DFT results

| crystal | system | method | remark | E(+/2+) - E$_{VBM}$ [eV] | E$_{CBM}$ - E(+/2+) [eV] | E(0/+) - E$_{VBM}$ [eV] | donor ionization energy (0/+) [eV] | acceptor ionization energy (-/0) [eV] | E$_{CBM}$ - E(-/0) [eV] |
|---|---|---|---|---|---|---|---|---|---|
| 3R-molybdenum(IV) sulfide | ruthenium interstitial defect | HSE06 | a lower state may be missing; less sure for a partly filled d or f shell; a charge may not be stable; this method missed its lab check | 0.45 | 0.89 | 0.65 | 0.69 | 1.13 | 0.20 |